First-principles data

conversion of cyclo[C(CH3)(SiCl2)CHCHCHCH]* to cyclo[C(CH3)(SiCl)CHCHCHCH]* plus Cl* on the (210)-oriented, Si-terminated HfSi slab (axes b < c < a) by rev-vdW-DF2 (remark: this method missed its lab check) → intrinsic activation energy of the surface step, from the adsorbed reactant 0.04 eV
the reaction CH2CHCCH* → CHCHCCH* + H* on Rh(100) by r2SCAN+rVV10//rev-vdW-DF2 (remark: the same calculation in rev-vdW-DF2 missed its lab check) → intrinsic activation energy of the surface step, from the adsorbed reactant 0.34 eV, Ea,app (from the gas-phase reactant) -4.29 eV
the reaction AlH2I* → AlH2* + I* on Al-terminated NiAl(100) by rev-vdW-DF2 (remark: this method missed its lab check) → intrinsic activation energy of the surface step, from the adsorbed reactant 0.05 eV, Ea,app (from the gas-phase reactant) -2.80 eV
CC(CF3)O* → CF3CO* + C* on Ir(100) by rev-vdW-DF2 (remark: this method missed its lab check) → intrinsic activation energy of the surface step, from the adsorbed reactant 0.87 eV